First-principles data

Task: estimate the r2SCAN-L result for Hf2Cu2Si2AsP in P4mm.
Answer: computed band gap 0.0 eV

Q: What does HSEsol give for the Nb-Mo compound Nb3Mo5 in C2?
A: The computed band gap is 0.0 eV.

Q: What does DD-RSH-CAM give for AlSb (aluminum antimonide) in F-43m (under biaxial strain of -1.2% in the (001) plane)?
A: The computed band gap is 1.6 eV.
In the lab, unstrained AlSb (F-43m) shows a band gap of 1.62 eV (300 K).

Q: What does HSE06 hybrid DFT give for RbHS in Cmcm (+2% biaxial strain in the (001) plane)?
A: The computed band gap is 4.2 eV.

Task: estimate the HSE06 hybrid DFT result for In4Ga2Sb5As in P3m1.
Answer: computed band gap 0.0 eV

Task: estimate the r2SCAN meta-GGA result for the Ru-Rh compound Ru3Rh in Pm-3m.
Answer: computed band gap 0.0 eV

Q: What does DSH give for Rb2MgCdF6 (rubidium magnesium cadmium fluoride) in Fm-3m?
A: The computed band gap is 10.8 eV.

Q: What does HSE06 hybrid DFT give for the Ru-Pb compound RuPb in Pm-3m?
A: The computed band gap is 0.0 eV.

Task: estimate the HSE06 hybrid DFT result for Cu3SbTe3S in R3m.
Answer: computed band gap 0.0 eV

Task: estimate the HSE06 hybrid DFT result for In2GaAlSb2As2 in P1.
Answer: computed band gap 0.9 eV

Q: What does MS0 give for KZnSH in R-3m?
A: The computed band gap is 3.2 eV.

Task: estimate the HSE06 hybrid DFT result for Lu7InO12 in Pm.
Answer: computed band gap 4.0 eV